Crystal & Space group & System & Functional & Remark & Result \\
\hline
CaRu₄Sn₆ & I4̄2m, tetragonal & point defect Bi_Sn (site 1 of 2), sublattice concentration 1/18 & r2SCAN+SOC & doubtful: it includes the strain energy of another functional's geometry & energy of substitution 0.37 eV \\
Ca₂Al₃Se₆ & C2/m, monoclinic & - & r2SCAN & - & mass density 4.140 g cm⁻³; average nearest-neighbor distance 2.639 angstrom; unit-cell edge length a 6.588 angstrom; lattice parameter b 11.43 angstrom; unit-cell edge length c 7.123 angstrom; β (conventional cell) 108.3 ° \\
WAl₅ & P6₃22, hexagonal & point defect Pt_Al (site 3 of 3), sublattice concentration 1/30 & r2SCAN & - & unit-cell edge length a 4.845 angstrom; unit-cell edge length c 8.889 angstrom; average distance from the dopant site to its 12 nearest neighbors 2.752 angstrom; change in cell volume per atom -0.171 % \\
KTbS₂ & R3̄m, rhombohedral & - & HISS & - & largest local spin magnetic moment μ_spin 5.987 Bohr magnetons \\
ZrSeTe & P2₁/m, monoclinic & - & r2SCAN-L & doubtful: it includes the strain energy of another functional's geometry & E_form -1.25 eV per atom \\
MgAcReO₆ & P312, trigonal & (112̄0)-oriented surface, 10.5 Å thin film & HSE06 & doubtful: it includes the strain energy of another functional's geometry & specific surface energy 0.93 J/m² \\
CuZn₂Al & I4/mmm, tetragonal & (100)-oriented surface, 3.8 Å thin film & r2SCAN & - & N(E) within ~0.2 eV of EF 0.481 states/eV per atom \\
La₃Pd₂CuAl₃ & P6̄2m, hexagonal & (101̄0)-oriented surface, 18.8 Å thin film & r2SCAN & - & calculated band-gap energy 0.00 eV \\
TiHg & P4/mmm, tetragonal & (101)-oriented surface, 14.4 Å thin film & vdW-DF-cx & doubtful & electron work function 3.77 eV \\
GaAl₂As₃ & Pmn2₁, orthorhombic & (010)-oriented surface, 12.1 Å thin film & MS2 & - & conduction band minimum below the vacuum level 4.15 eV \\
TaPtTe₅ & P2₁/m, monoclinic & point defect V_Te⁰ (2-fold site), 28-atom host supercell & LDA & - & N(E) within ~0.4 eV of EF 0.363 states/eV per atom \\
WSTe & Imm2 & sheet, 1 layer & TASK & - & calculated min. direct gap 1.473 eV \\
CaYPd₄In₂ & P6̄m2, hexagonal & point defect Ba_Ca, sublattice concentration 1/4 & r2SCAN & - & N(E) within ~0.4 eV of EF 0.472 states/eV per atom \\
YAuCuIn & - & (110) thin film, ~10 Å thick & rev-vdW-DF2 & doubtful & N(E) within ~0.2 eV of EF 0.538 states/eV per atom \\
Ti4Cu2O & Fd-3m & Zn substituting for Cu, 1 in 8 & SOGGA & - & N(E) within ~0.4 eV of EF 0.908 states/eV per atom; spin polarisation of the electronic states near the Fermi level -4.87 %; total magnetic moment per cell 3.079 Bohr magnetons; largest local spin magnetic moment μ_spin 0.223 Bohr magnetons \\
Mo4Cr3 & I4/mmm & W substituting for Cr (8-fold site), 1 in 15 & r2SCAN & - & energy of substitution -0.20 eV \\
CaPtGe & P2₁/c, monoclinic & - & HSE06 & - & calculated band-gap energy 0.00 eV \\
Ir₂O₂F₃ & C2/c, monoclinic & (001)-oriented surface, 8.1 Å thin film & HSE06 & doubtful: it includes the strain energy of another functional's geometry & specific surface energy 1.58 J/m² \\
Ti₂BN & Cmcm, orthorhombic & (100)-oriented surface, 4.7 Å thin film & LDA & doubtful: it includes the strain energy of another functional's geometry & specific surface energy 3.43 J/m² \\
Hf₃ZrN₃ & R3m, rhombohedral & point defect C_N (site 3 of 3), sublattice concentration 1/12 & r2SCAN & - & N(E) within ~0.4 eV of EF 0.422 states/eV per atom \\
SrMg₂CrN₄ & Pmn2₁, orthorhombic & (010)-oriented surface, 11.2 Å thin film & r2SCAN+rVV10 & - & conduction band minimum below the vacuum level 2.71 eV \\
double perovskite La₂ZnIrO₆ & - & - & HSE06 & - & mean atomic volume 12.6 A^3/atom \\
SrRhAl4Si2 & P4/mmm & - & mBEEF & - & N(E) within ~0.4 eV of EF 0.216 states/eV per atom \\
Sr₅Si₄ & C2/m, monoclinic & (010)-oriented surface, 9.6 Å thin film & HISS & - & N(E) within ~0.2 eV of EF 0.405 states/eV per atom \\